BiSbTe3 in C2/m, 2D form, 1 layer by DFT (LDA) -> conduction band minimum below the vacuum level 4.58 eV
WMoS4, neutral S vacancy (VS) (next to 1 Mo and 2 W) in a sheet, 36-atom cell by DFT-PBE -> conduction band minimum below the vacuum level 4.55 eV
HfSi4C5 in I-4, (100) surface, 3.5 Å film by r2SCANh (remark: doubtful: the step to a band edge, which was taken from another method's bands, may not hold here) -> conduction band minimum below the vacuum level 4.32 eV
InScN2, (010)-oriented film, about 9 Å thick, with Ga for the outermost Sc by DFT-PBE -> conduction band minimum below the vacuum level 4.31 eV
CuLuNI in P3m1, (11-20) surface, 7.4 Å film by DFT-PBEsol -> conduction band minimum below the vacuum level 2.63 eV
Ga4SeS3 in Cm, 2D form, 1 layer by r2SCAN+D3(BJ) (remark: doubtful) -> conduction band minimum below the vacuum level 3.56 eV
CdZnTe2 in P3m1, (11-20) surface, 4.4 Å film by DFT (LDA) -> conduction band minimum below the vacuum level 3.50 eV
NbOBrI in C2, sheet, 1 layer by PBE+D3(BJ) -> conduction band minimum below the vacuum level 4.48 eV
MnBi2Te4 in R-3m, sheet, 2 layers by LAK -> conduction band minimum below the vacuum level 3.77 eV
hexagonal WO3 in P6/mmm, (11-20) surface, 8.7 Å film by DFT-PBE -> conduction band minimum below the vacuum level 6.15 eV [measured: WO3 (P21/c): electron affinity 6.4 eV]
delafossite LaCuO2 in R-3m, (11-20) surface, 9.5 Å film by DFT-PBE -> conduction band minimum below the vacuum level 1.51 eV
Hf3ZrSSe7 in Cm, sheet, 1 layer by PW91 -> conduction band minimum below the vacuum level 5.16 eV
Pt2Sn2Se5S3, 2D form by DFT-r2SCAN (remark: doubtful) -> conduction band minimum below the vacuum level 4.74 eV
BiSb3Se3Te3, 2D form by PBEsol+D3(BJ) (remark: doubtful) -> conduction band minimum below the vacuum level 4.77 eV
In4AlP4Sb in Cm, (010) surface, 6.3 Å film by DFT-PBEsol -> conduction band minimum below the vacuum level 4.53 eV
Ge5Si in Imm2, (010) surface, 12.1 Å film, hydrogen-capped by WC -> conduction band minimum below the vacuum level 3.63 eV
BeZnO2 in I-42d, (110) surface, 7.5 Å film by DFT (LDA) -> conduction band minimum below the vacuum level 3.97 eV
Cd2CaC3N6 in C2/m, (010) surface, 16.0 Å film by SCAN -> conduction band minimum below the vacuum level 2.62 eV
SnPb4S2Se3 in R-3m, (11-20) surface, 4.3 Å film by DFT-PBEsol -> conduction band minimum below the vacuum level 3.15 eV
Ag4GeCS6 in Cm, (010) surface, 5.9 Å film by DFT-r2SCAN -> conduction band minimum below the vacuum level 4.60 eV
scacchite (MnCl2) in R-3m, sheet, 2 layers by DFT (LDA) (remark: not the ground state) -> conduction band minimum below the vacuum level 5.11 eV
LiInTe2 in P3m1, (11-20) surface, 11.3 Å film by DFT-HSE06 -> conduction band minimum below the vacuum level 4.19 eV
Bi2Te3 in R-3m, 2D form, 2 layers by PBE+D3 -> conduction band minimum below the vacuum level 4.29 eV [measured: Bi2Te3 (R-3m): electron affinity 5.2 eV]
zinc-blende InP in F-43m, (110) surface, 10.4 Å film by DFT-PBE -> conduction band minimum below the vacuum level 4.10 eV [measured: electron affinity 4.38 eV (single crystal, (110) face, photoelectric threshold minus gap)]